crystal, space group, case, functional, remark, calculated Eg [eV]
BaAuGa, P2₁3, "(001) facet, thickness t = 6.9 Å", DFT-r2SCAN, doubtful: the gap is so narrow that the bands may be crossed or inverted, 0.04
Ca₅ZnIn₄, P4/mmm, -, DFT (LDA), -, 0.00
YMoN₃, P2₁/m, "(110) facet, thickness t = 8.9 Å", r²SCAN+rVV10, -, 1.67
YCuO₃, Pbcm, "(010) facet, thickness t = 6.1 Å", DFT-HSE06, -, 2.00
Sc₂HfGa, -, "thin (110)-oriented layer, approximately 9 Å thick, indexed in the ordered unit cell, with In on the outermost Ga sites", DFT-PBEsol, -, 0.00
Pt5Al, C2/m, "(110) surface, 10.9 Å film", HISS, -, 0.00
Ga₃NP₂, I-4m2, -, DFT-HSE06, -, 1.11
CmO₂, Fm-3m, "(110) facet, thickness t = 9.5 Å", LDA+U, doubtful, 0.00